DFT results

CaLaGe3 [Fmmm], (111) surface by r2SCAN → work function 3.4 eV
NbRaO3 [Pm-3m, No. 221], (111) slab by r2SCAN → work function 2.8 eV
CuPt7Lu6 [R-3, No. 148], (3-2-12) slab by r2SCAN → work function 3.7 eV
In3Au7Pd8 [Cmmm, No. 65], (010) slab by r²SCAN+rVV10 → work function 4.9 eV
Hf5Y4N10 [R-3m, No. 166], (0001) slab by PBEsol → work function 4.6 eV
Ni4ZrMg [F-43m, No. 216], (100) slab, spin-paired calculation by r2SCAN → work function 4.1 eV
TiBe3 [R-3m], (01-15) surface by r²SCAN+rVV10 → work function 4.2 eV
ThCr2Si2-type Co2SrSi2 [I4/mmm, No. 139], (105) slab, spin-paired calculation by r2SCAN → work function 2.9 eV
ThOsAlH2 [P63/mmc], (11-24) surface by r2SCAN → work function 3.7 eV
PtCo [P4/nmm, No. 129], (100) slab by r2SCAN → work function 4.8 eV
Re2W3Ta2Lu2 [I4/mmm, No. 139], (001) slab by r²SCAN+rVV10 → work function 3.4 eV
AlTa5C6 [C2/m, No. 12], (10-1) slab by r2SCAN → work function 3.5 eV
Sn4AgPt3 [Cmce, No. 64], (110) slab by r2SCAN → work function 4.4 eV
Sc5ZrN4 [F222], (013) surface by r²SCAN+rVV10 → work function 2.8 eV
Co2Al2Te5 [P63/mmc], (0001) surface by r²SCAN+rVV10 → work function 3.9 eV
Co4YB4 [P42/nmc, No. 137], (211) slab by r2SCAN → work function 4.2 eV
Mo5Ge3 [I4/mcm, No. 140], (100) slab by r2SCAN → work function 4.0 eV
Co3Ir2Zn2Ga4 [P-3m1], (01-14) surface, no spin by PBEsol → work function 4.9 eV
RuW3Hf2 [R-3m, No. 166], (11-23) slab by r2SCAN → work function 4.1 eV
RuNi2Ta [P4/mmm, No. 123], (111) slab, spin-paired calculation by PBEsol → work function 5.0 eV
HgHf [P4/mmm, No. 123], (001) slab by r2SCAN → work function 4.3 eV
ZnAgLu2 [Fm-3m, No. 225], (111) slab by r2SCAN → work function 3.1 eV
Al5Re3Sm4 [C2221, No. 20], (010) slab by PBEsol → work function 3.9 eV
CoTaB3 [Cmcm, No. 63], (101) slab, spin-paired calculation by r2SCAN → work function 4.7 eV
CoNiSi2 [P21], (10-2) surface, no spin by PBEsol → work function 4.9 eV
YTiSi [P4/nmm], (001) surface by PBEsol → work function 3.0 eV
PtCa2 [Pnma, No. 62], (102) slab by r2SCAN → work function 2.9 eV
AlInPd4 [Pmn21, No. 31], (010) slab by r²SCAN+rVV10 → work function 4.4 eV
Hf3InS6 [C2/m, No. 12], (001) slab by r²SCAN+rVV10 → work function 3.9 eV
half-Heusler PtScSb, (110) slab by r²SCAN+rVV10 → work function 4.0 eV
MoSrN2 [P63/mmc, No. 194], (10-12) slab by r2SCAN → work function 2.8 eV
Ga6Rh6Sr5 [Im-3m, No. 229], (211) slab by r2SCAN → work function 2.7 eV